Computed values

When Ba₂Ti₃V₂O₉ (Amm2, no. 38) is calculated with r2SCAN+U (remark: the magnetic order is undecided), the maximum on-site magnetic moment is 1.49 μB, the J_s is 0.05 T, the Fermi-level spin polarization magnitude is 41 % and the lowest energy among non-FM spin configurations, referenced to FM is -248.2 meV per magnetic atom.
When Y₂ScNi₂Bi₅ (Pm, no. 6) is calculated with r2SCAN+rVV10, the ρ_calc is 8.97 g/cc, the energy above the lowest-energy combination of other phases is 73 meV/atom, the energy of cohesion is 4.15 eV per atom and the Fermi-level density of states is 0.16 per eV per atom.
We ran r2SCAN+rVV10 on Zn₂ZrS₄ (Pnnm, no. 58) and found that its ΔH_f is -1.26 eV per atom.
We ran PBEsol on Ca₃Lu₂CrFe₄C₁₀ (Amm2, no. 38) and found that its K_0 is 137 GPa.
We ran r2SCAN on WN2 (P21/c) (no spin) and found that its ΔH_f is -0.34 eV per atom.
We ran r2SCAN+rVV10 on TaCo2As3 (P-6) (remark: the magnetic order is undecided) and found that its total magnetic moment per atom is 0.00 μB per atom.
We ran r2SCAN on LaF₃ (lanthanum fluoride) (P6₃/m, no. 176) and found that its shear elastic modulus is 22 GPa and its Young's modulus is 59 GPa. Measurements on LaF3 (P-3c1) find a shear modulus of 46 GPa and a Young's modulus of 120 GPa.
When AlVSeS₃ (P3m1, no. 156) is calculated with r2SCAN+rVV10 (remark: the magnetic order is undecided), the maximum on-site magnetic moment is 1.01 μB, the J_s is 0.09 T, the Fermi-level spin polarization magnitude is 37 % and the lowest energy among non-FM spin configurations, referenced to FM is 0.0 meV per magnetic atom.
We ran r2SCAN on YZn₂MoO₆ (Pc, no. 7) and found that its ΔH_f is -2.36 eV per atom.
When Fe₂Al₅Ge₃ (R3̄m, no. 166) is calculated with r2SCAN, the total magnetic moment per atom is 0.46 μB per atom.
When Co₆Pd₂C (P4/mmm, no. 123) is calculated with r2SCAN, the K_0 is 197 GPa.
When AuNbSe₄ (C2/m, no. 12) is calculated with r2SCAN+rVV10, the ΔH_f is -0.48 eV per atom.
When V₂CuSn (C2/m, no. 12) is calculated with r2SCAN, the ρ_calc is 7.81 g/cc, the energy above the lowest-energy combination of other phases is 75 meV/atom, the energy of cohesion is 4.18 eV per atom and the Fermi-level density of states is 0.57 per eV per atom.
We ran r2SCAN on CoMnO2(BO3) (P21/c) and found that its ΔH_f is -1.92 eV per atom.
We ran r2SCAN+D4 on SbAs (antimony arsenide) (C2/m, no. 12) and found that its total magnetic moment per atom is 0.00 μB per atom.
We ran r2SCAN+rVV10 on CuNiFeKrS₄ (P2₁/m, no. 11) and found that its ΔH_f is -0.09 eV per atom.
When SbSiSe4 (C2/m) is calculated with r2SCAN+rVV10, the ρ_calc is 4.24 g/cc, the energy above the lowest-energy combination of other phases is 136 meV/atom and the energy of cohesion is 3.31 eV per atom.
When Au₂OsO₆ (P1̄, no. 2) (spin polarization neglected) is calculated with r2SCAN, the volume is 16.8 Å³ per atom.
We ran r2SCAN on CaLaNi₄Pt₆ (P6/mmm, no. 191) and found that its maximum on-site magnetic moment is 0.46 μB, its J_s is 0.00 T and its Fermi-level spin polarization magnitude is 1 %.
When Nb₃Mn₃GeSiB (P6̄, no. 174) is calculated with PBEsol, the ΔH_f is -0.54 eV per atom.
We ran r2SCAN on CuSc2S4 (Fd-3m) and found that its shear elastic modulus is 29 GPa and its Young's modulus is 78 GPa.
When the (010) surface of ScHg2Sn (Cmcm) is calculated with r2SCAN+rVV10, the surface energy per unit area is 0.75 J m-2.
When NiPdGe (P6̄2m, no. 189) is calculated with r2SCAN, the first-stage gravimetric S uptake capacity is 13.5 %.
We ran r2SCAN+rVV10 on the (011) surface of Th5AuSiAs3 (Imm2) and found that its surface energy per unit area is 1.39 J m-2.
We ran r2SCAN+U on V₂O₃ (vanadium sesquioxide) (Pbca, no. 61) and found that its total magnetic moment per atom is 0.00 μB per atom.
When SrZr₃CS₅ (Pnma, no. 62) is calculated with r2SCAN, the ΔH_f is -1.68 eV per atom.
When CaCu₂O₂ (I4₁/amd, no. 141) is calculated with r2SCAN+U+rVV10, the ρ_calc is 5.19 g/cc.
We ran r2SCAN on VWCr₂ (Pmma, no. 51) (remark: the magnetic order is undecided) and found that its maximum on-site magnetic moment is 2.69 μB, its J_s is 0.00 T and its Fermi-level spin polarization magnitude is 0.00 %.
When the (001) surface of Ba₄P₂S (I4̄2d, no. 122) is calculated with r2SCAN+rVV10, the surface energy per unit area is 0.74 J m-2.
We ran r2SCAN on Ba₃V₄Ag₃ (Cmmm, no. 65) and found that its volume is 27.2 Å³ per atom.
We ran r2SCAN+rVV10 on MnRh3Sb4 (Aem2) and found that its ΔH_f is -0.43 eV per atom.
When CaSc₂Ni (Pmc2₁, no. 26) is calculated with r2SCAN, the ρ_calc is 3.15 g/cc, the energy above the lowest-energy combination of other phases is 19 meV/atom, the energy of cohesion is 3.93 eV per atom and the Fermi-level density of states is 0.93 per eV per atom.